Simulation summary

vdW-DF-cx gives ZnHg4S5 (space group #119) ([100] axis strained uniaxially by -0.5%) (remark: doubtful: the gap is so narrow that the bands may be crossed or inverted) a calculated min. direct gap of 0.043 eV.